First-principles data

| Formula | Symmetry | Method | Remark | Result | observed |
|---|---|---|---|---|---|
| CsLaGeSe4 | P21 | r2SCAN+rVV10 | - | mean electron mass 0.89 m_e | - |
| Cu15Si4 | I-43d | r2SCAN | - | absorption of a small sphere in water (400 to 700 nm) 18 μm²/μm³; absorption of a small sphere in water (700 to 1350 nm) 4.7 μm²/μm³ | - |
| AlB2-type CrB2 | P6/mmm | r2SCAN | - | energy of formation -0.4 eV/atom | formation enthalpy -125.5 kJ/mol (hexagonal, 298 K) |
| Ni4PtZn5 | P4/mmm | r2SCAN | - | resistivity times mean free path along worst axis 13.3 ×10⁻¹⁶ Ω m² | - |
| MgAl7 | Fm-3m | r2SCAN | - | absorption of a small sphere in water (400 to 700 nm) 3.2 μm²/μm³; absorption of a small sphere in water (700 to 1350 nm) 1.2 μm²/μm³ | - |
| La8Au2C | C2/m | r2SCAN | - | elastic constant (C44) 22.2 GPa; elastic constant (C55) 12.4 GPa; elastic constant (C66) 14.7 GPa; elastic constant (C15) -6.9 GPa; elastic constant (C25) -7.2 GPa; elastic constant (C35) -2.2 GPa | - |
| AgCuCr4Se8 | F-43m | r2SCAN + SOC | - | orbital moments (spins along a, Ag) 0.008 μB; orbital moments (spins along a, Cu) 0.015 μB; orbital moments (spins along a, Cr) -0.010 μB | - |
| La2RhPt6B | R-3m | r2SCAN | - | mean Bader charge (La) 1.70 e; mean Bader charge (Rh) -0.32 e; mean Bader charge (Pt) -0.57 e; mean Bader charge (B) 0.35 e | - |
| Nd2ScSi2 | P4/mbm | r2SCAN | - | site moments without 4f moments (Nd) 0.04 μB; site moments without 4f moments (Sc) 0.15 μB | - |
| K2U2HfSe6 | C2/m | r2SCAN+rVV10 | - | states at the Fermi level 0.046 per eV per atom | - |
| Ca2RhIrSi2 | Ibam | r2SCAN | - | field gradient Vzz (Si) -0.73 ×10²¹ V/m²; field gradient's asymmetry (Si) 0.38 | - |
| TbBiNi2O6 | R3 | r2SCAN+U | 4f levels left out | computed least direct gap 1.42 eV; computed band gap with spin-orbit coupling 1.27 eV | - |